Calculated properties

RbTlPtF6 in P312 by r²SCAN shifted to the HSE06 gap -> refractive index at long wavelengths 1.59, electronic permittivity 2.53, refractive index at 589 nm 1.61, birefringence at long wavelengths 0.028, birefringence at 589 nm 0.030, Abbe number 37
TlLuTe2 in R-3m by r²SCAN+rVV10 shifted to the HSE06 gap -> refractive index at long wavelengths 2.99, electronic permittivity 8.97, refractive index at 589 nm 3.40, birefringence at long wavelengths 0.102, birefringence at 589 nm 0.107, onset of direct absorption at 1 per μm 2.61 eV
TaTeBr9 in P2_1/m by r²SCAN+rVV10 shifted to the HSE06 gap -> refractive index at long wavelengths 2.29, electronic permittivity 5.23, refractive index at 589 nm 2.50, birefringence at long wavelengths 0.047, birefringence at 589 nm 0.091, Abbe number 6.5
RbK2AgO in P4/mmm by r²SCAN+rVV10 shifted to the HSE06 gap -> refractive index at long wavelengths 2.16, electronic permittivity 4.67, refractive index at 589 nm 2.32, birefringence at long wavelengths 0.030, birefringence at 589 nm 0.034, onset of direct absorption at 1 per μm 1.31 eV
Cu2HgS in I-42d by r²SCAN shifted to the HSE06 gap -> refractive index at long wavelengths 3.23, electronic permittivity 10.5, refractive index at 589 nm 4.06, birefringence at long wavelengths 0.007, birefringence at 589 nm 0.266, onset of direct absorption at 1 per μm 1.40 eV
Cs2Cu2Si8O19 in P21/m by r²SCAN shifted to the HSE06 gap -> refractive index at long wavelengths 1.51, electronic permittivity 2.28, refractive index at 589 nm 1.52, birefringence at long wavelengths 0.047, birefringence at 589 nm 0.052, Abbe number 65
Li3Tl3ZnBr8 in R-3m by r²SCAN+rVV10 shifted to the HSE06 gap -> refractive index at long wavelengths 2.05, electronic permittivity 4.20, refractive index at 589 nm 2.13, birefringence at long wavelengths 0.130, birefringence at 589 nm 0.154, Abbe number 18
SrCa2BiN in P4/mmm by r²SCAN shifted to the HSE06 gap + spin-orbit coupling -> refractive index at long wavelengths 3.15, electronic permittivity 9.92, refractive index at 589 nm 3.34, birefringence at long wavelengths 0.216, birefringence at 589 nm 0.114, onset of direct absorption at 1 per μm 0.61 eV